First-principles data

1. chalcopyrite AgAlS<sub>2</sub>: DFT (PBE) elastic constant C33 73.07 GPa, elastic constant C44 9.25 GPa, Poisson's ratio (Hill average) 0.406, longitudinal speed of sound in a polycrystal 4.635 km/s, transverse speed of sound in a polycrystal 1.840 km/s, elastic Debye temperature 222.0 K
2. hexagonal ScGa<sub>3</sub>C<sub>3</sub> [No. 194]: DFT (PBE) elastic constant C33 242.6 GPa, elastic constant C44 107.0 GPa